| crystal | symmetry | system | method | remark | smallest-magnitude principal value of the ¹⁷⁷Hf hyperfine tensor [MHz] | ¹⁷⁷Hf HFC principal value Aii (second largest in magnitude) [MHz] | ¹⁷⁷Hf A-tensor eigenvalue of largest magnitude [MHz] |
|---|---|---|---|---|---|---|---|
| HfO2 | Pca21 | Ta on Hf's site next to Y on Hf's site, charge +1, spin 1/2, about C1 symmetry, nucleus: Hf with 7 O at 2.08 to 2.25 Å, 2.11 Å from the atom with the most spin | hybrid DFT (HSE06) | the electron may be partly the host's own; the isotropic part lacks core polarization | -18.3 | -18.6 | -20.4 |